Within r²SCAN+rVV10, a shorted capacitor of polar (Pca21) HfO2 (001) between LaO-ended LaNiO3(001) electrodes (8 cation planes thick, cubic perovskite LaNiO3 strained to fit the film, abrupt single-domain model, polarization counted from cubic fluorite, at the interface that the polarization points away from) (remark: not checked against measurements; the electrode is strained by up to 6.6%; an electrode reconstructed) is found to have a Hf(film)–La(electrode) contacts per unit interface area of 30.6 per nm², a min. contact length (film Hf to electrode La) of 3.62 Å and a mean contact distance d(Hf_film–La_electrode) of 3.87 Å.